Calculated properties

PBEsol ΔSCF on r2SCAN+rVV10 geometries predicts that an Al atom (bonded to 3 H and N, and to 3 Cu of the surface) of intact adsorbed AlH3(NMe3) on bare Cu(111) slab (coverage 1.14 per nm²) (remark: its lab check passed, but had no case like this; its calibration, in a metal, may not carry over; at best metastable, as a reacted form is lower) has a BE(Al 2p3/2) relative to the Fermi edge with single-line experimental calibration of 73.21 eV.

r2SCAN ΔSCF on r2SCAN+rVV10 geometries predicts that an Al atom (in CH4Al; bonded to H and C, and to 2 Cl of the surface) of reacted AlHMe2 (split into CH4AlCl (with Cl from the slab, on Cl) and CH3 (on Si)) on dimerized Si(100) (2×1) with a monolayer of Cl, one on each dimer atom (coverage 0.85 per nm²) (remark: its lab check passed, but had no case like this; its calibration, in a metal, may not carry over; other products may be lower) has an Al 2p3/2 BE (vs. E$_{vac}$ of the adsorbate-free surface, one-point calibration to experiment) of 78.86 eV.

PBEsol ΔSCF on r2SCAN+rVV10 geometries gives a surface Al atom (bonded to 3 N, and to Cl of the adsorbate; 1.7 Å below the adsorbate-free surface's top heavy atom; one of 3 alike) beside intact adsorbed SiCl4 on AlN(0001) with 3/4 ML of F (1 ML = one per top-layer Al atom) (coverage 1.00 per nm²) (remark: its lab check passed, but had no case like this; the slab has an unscreened polarization field; the slab's own field lowers the top's lines by roughly 0.55 eV against the substrate's; its calibration, in a metal, may not carry over; at best metastable, as a reacted form is lower; a bond of the surface opens) an Al 2p3/2 BE (vs. E$_{vac}$ of the adsorbate-free surface, one-point calibration to experiment) of 80.35 eV.

HSE06 ΔSCF on r2SCAN+rVV10 geometries predicts that an Al atom (in C2H6Al; bonded to 2 C, and to 2 O of the surface) of the adsorbed product of the step O-H* + AlMe3 → O-AlMe2* + CH4 on α-SiO$_2$(0001) (quartz) with 9.7 geminal Si–OH groups per nm² (coverage 0.70 per nm²) (remark: its lab check passed, but had no case like this; its calibration, in a metal, may not carry over; the product may have lower forms) has an Al 2p3/2 BE (vs. E$_{vac}$ of the adsorbate-free surface, one-point calibration to experiment) of 78.68 eV.

HSE06 ΔSCF on r2SCAN+rVV10 geometries predicts that an Al atom (bonded to 3 Cl, and to O of the surface) of intact adsorbed AlCl3 on clean m-HfO$_2$($\bar{1}$11) (coverage 0.76 per nm²) (remark: its lab check passed, but had no case like this; its calibration, in a metal, may not carry over) has an Al 2p3/2 BE (vs. E$_{vac}$ of the adsorbate-free surface, one-point calibration to experiment) of 79.91 eV.

RPBE ΔSCF on r2SCAN+rVV10 geometries predicts that a surface Al atom (bonded to 8 Al, and to O of the adsorbate; 0.2 Å above the adsorbate-free surface's top heavy atom; one of 2 alike) beside intact adsorbed RuO4 on bare Al(111) slab (coverage 0.91 per nm²) (remark: its lab check passed, but had no case like this; at best metastable, as a reacted form is lower) has a BE(Al 2p3/2) relative to the Fermi edge with single-line experimental calibration of 72.74 eV and a ΔBE(Al 2p3/2) vs. the substrate peak of 0.09 eV.

r2SCAN ΔSCF on r2SCAN+rVV10 geometries predicts that a surface Al atom (bonded to 3 O and Cl, and to O of the adsorbate; 1.8 Å below the adsorbate-free surface's top heavy atom) beside the adsorbed product of the step O-H* + AlMe2(OiPr) → O-AlMe(OiPr)* + CH4 on chlorinated α-Al$_2$O$_3$(0001), with 5.1 terminal Cl and 5.1 bridging OH per nm² (coverage 0.73 per nm²) (remark: its lab check passed, but had no case like this; its calibration, in a metal, may not carry over; the product may have lower forms) has an Al 2p3/2 BE (vs. E$_{vac}$ of the adsorbate-free surface, one-point calibration to experiment) of 81.72 eV.

PBEsol ΔSCF on r2SCAN+rVV10 geometries predicts that an Al atom (in CH3Al; bonded to C, and to 3 O of the surface) of the adsorbed product of the step AlMe2* → AlMe* + Me* (earlier: AlMe3 monomer dissociates at its bond to Me) on clean wz-ZnO(10$\bar{1}$0) surface (coverage 0.75 per nm²) (remark: its lab check passed, but had no case like this; its calibration, in a metal, may not carry over; the product may have lower forms) has an Al 2p3/2 BE (vs. E$_{vac}$ of the adsorbate-free surface, one-point calibration to experiment) of 78.31 eV.

RPBE ΔSCF on r2SCAN+rVV10 geometries predicts that an Al atom (in C2H6Al; bonded to 2 C, and to 3 Co of the surface) of the adsorbed product of the step AlHMe2 → AlMe2* + H* on bare Co(0001) slab (coverage 1.19 per nm²) (remark: its lab check passed, but had no case like this; its calibration, in a metal, may not carry over; the product may have lower forms) has a BE(Al 2p3/2) relative to the Fermi edge with single-line experimental calibration of 72.34 eV.

PBEsol ΔSCF on r2SCAN+rVV10 geometries gives an Al atom (in C2H6Al; bonded to 2 C, and to 2 O of the surface) of reacted AlMe3 (split into C2H6Al (on Ga and O) and CH3 (on Ga)) on bare β-Ga$_2$O$_3$ (010) surface (coverage 0.73 per nm²) (remark: its lab check passed, but had no case like this; the surface is metastable, as it has a lower form; its calibration, in a metal, may not carry over; other products may be lower) an Al 2p3/2 BE (vs. E$_{vac}$ of the adsorbate-free surface, one-point calibration to experiment) of 79.94 eV.

r2SCAN ΔSCF on r2SCAN+rVV10 geometries predicts that an Al atom (in AlCl; bonded to Cl, and to 3 N of the surface) of reacted AlCl3 (split into AlCl (on N) and 2 × Cl (on Si)) on bare β-Si$_3$N$_4$ (10$\bar{1}$0) surface (coverage 0.76 per nm²) (remark: its lab check passed, but had no case like this; its calibration, in a metal, may not carry over; other products may be lower) has an Al 2p3/2 BE (vs. E$_{vac}$ of the adsorbate-free surface, one-point calibration to experiment) of 80.25 eV.

PBEsol ΔSCF on r2SCAN+rVV10 geometries gives an Al atom (in AlCl2; bonded to 2 Cl, and to 2 Pt of the surface) of the adsorbed product of the step AlCl3 → AlCl2* + Cl* on bare Pt(111) slab (coverage 0.94 per nm²) (remark: its lab check passed, but had no case like this; the program warned about the relaxation's electronic state; its calibration, in a metal, may not carry over; the product may have lower forms) a BE(Al 2p3/2) relative to the Fermi edge with single-line experimental calibration of 73.08 eV.

PBEsol ΔSCF on r2SCAN+rVV10 geometries predicts that a surface Al atom (bonded to 6 Ru and 4 Al, and to 2 C of the adsorbate; 0.2 Å below the adsorbate-free surface's top heavy atom) beside intact adsorbed (benzene)(1,3-cyclohexadiene)ruthenium on RuAl(110) (clean surface) (coverage 1.00 per nm²) (remark: its lab check passed, but had no case like this; partly dissociated, with a bond stretched by over 18%; its calibration, in a metal, may not carry over; at best metastable, as a reacted form is lower) has a BE(Al 2p3/2) relative to the Fermi edge with single-line experimental calibration of 72.07 eV.

r2SCAN ΔSCF on r2SCAN+rVV10 geometries gives an Al atom (in CH3Al; bonded to C, and to 3 O of the surface) of reacted AlMe3 (split into CH3Al (on O), CH3 (on O) and CH3CuO (with CuO from the slab, with no bond to the surface)) on Cu$_2$O(111) (clean surface) (coverage 0.81 per nm²) (remark: its lab check passed, but had no case like this; another termination may be more stable; the surface is metastable, as it has a lower form; includes a rearrangement of the slab; its calibration, in a metal, may not carry over; other products may be lower) an Al 2p3/2 BE (vs. E$_{vac}$ of the adsorbate-free surface, one-point calibration to experiment) of 78.47 eV.